Calculations on O interstitial near the amorphous Al2O3/amorphous SiO2 interface (distance to interface 1 = 2.7 Å, in a-Al2O3, local coordination 1 Al + 1 Si at q = 0, 3 Al at q = -2) with DFT (r2SCAN) (remark: one site in one model; one charge is only metastable; includes a wider rearrangement of the stack; not converged with the cell's size; its depth differs with its charge; the same calculation in HSE06 missed its lab check) yield a (-1/-2) charge transition level above the VBM of amorphous Al2O3 of -0.29 eV.